## Ir on Mo's site in free-standing monolayer 2H-MoTe2
HSE results
remark: such values missed their lab check
ε(2+/+) − Ev: -0.18 eV
Ec − ε(2+/+): 1.75 eV
defect level ε(+2/+1) with respect to the vacuum level: -5.39 eV
ε(+/0) − Ev: 0.39 eV
Ec − ε(+/0): 1.17 eV
defect level ε(+1/0) with respect to the vacuum level: -4.82 eV

## one Co atom on free-standing graphene with a trivacancy
rev-vdW-DF2 on r2SCAN+rVV10 geometries results
remark: not checked against measurements; leaving the opening costs more
energy barrier for passing through the monolayer from the landing site: 0.00 eV

## cubic Li2MgIn (space group Fm-3m, No. 225)
RPBE results
remark: not checked against measurements
square of the Drude plasma energy, (ħω_p)²: 42.4 eV²

## amorphous In-Ga-Zn oxide (In:Ga:Zn = 4:2:3), O atom (neighbours Ga at 1.89 Å (which has 5 O), In at 2.08 Å (6 O), In at 2.12 Å (6 O); 2.73 Å from the defect) at interstitial H (charge -1; as H on metal; nearest metals In at 1.7 Å, In at 2.4 Å, In at 3.1 Å, Zn at 3.3 Å and Zn at 3.6 Å)
LAK ΔSCF on r2SCAN geometries results
remark: not checked against measurements; a learned potential made the glass; usually not the lowest form at this charge; without the cell's charged background, about 0.2 eV higher per unit of positive charge
O 1s core-level shift (CLS) from the mean O binding energy in the pristine film: -0.31 eV

## HfO2/SiO2 on Si(001) (model 2), O atom (bonded to 2 Si at 1.64 to 1.65 Å with an angle of 152°; 1.6 Å from the defect's centre; 0.1 Å into the Si from the Si/SiO2 interface at the channel's lower face) at a Si dangling bond (backed by two Si and one O) (charge 0; spin moment 1 μB; 0.6 Å into the Si from the Si/SiO2 interface at the channel's lower face) in a stack
PBEsol ΔSCF on HSE06 geometries results
remark: atoms' shifts narrowly missed their lab check; one small model of the interface; the mean of any spin-split line
O 1s BE shift vs. the same atom without the defect: -0.09 eV

## the gas-phase dissociative ionization e⁻ + AuMe(NH3) → AuMe⁺ + NH3 + 2 e⁻
PBE0-D3(BJ)//ωB97X-D3(BJ) results
remark: not checked against measurements
thermodynamic energy threshold E_thr at 0 K: 10.59 eV

## freestanding (-111)-oriented monoclinic ZrO2 (P21/c) thin film with a thickness of 8 cation layers, with 4 × (O replaced by 2 F) on each face per 44 Å² cell
one-shot HSE06 on r2SCAN+rVV10 orbitals and geometries results
remark: not checked against measurements
E_surf (mean of both faces, relative to the crystal and free HF and H2O at 0 K): -1.0 J m-2
energy with respect to the bulk monoclinic (P21/c) phase and isolated HF and H2O molecules at 0 K: -179.9 meV per cation
oxygen-to-fluorine substitution energy of the bare film per O replaced by 2 F (reactant HF, byproduct H2O, negative if favorable): -1.441 eV
IP − IP_bare (each from the bulk valence band edge and averaged over both faces): 2.36 eV

## I substituting for one Ti atom at a depth of 3.8 Å in Si/Ti-terminated Ti5Si3(0001)
RPBE on rescaled rev-vdW-DF2 geometries results
remark: the same calculation in rev-vdW-DF2 missed its lab check on pure metals
formation energy of substitutional I on the Ti site relative to HI(g) − 1/2 H2(g) and Ti(s): 5.93 eV